{"compound": "La₅Sb₄P", "space_group": "I4/mmm", "method": "r2SCAN+rVV10", "total magnetic moment per atom [μ_B/atom]": 0.00}
{"compound": "Ta₃B (011̄2)", "space_group": "R3̄c", "method": "DFT-r2SCAN", "surface formation energy [J/m^2]": 2.68}
{"compound": "Tl2HgCd3Te5", "space_group": "Pm", "method": "a fit to the RPA's screening (on r2SCAN's bands)", "screening parameter [Å⁻¹]": 1.12}
{"compound": "Zn₂AgF₆", "space_group": "P4₂/mnm", "method": "DFT-HSE06", "calculated energy gap [eV]": 2.53}